According to r2SCAN+rVV10, a film of orthorhombic Sr3GeO(010) on trigonal SiO2(01-11) has a shortest interfacial contact distance of 1.60 Å.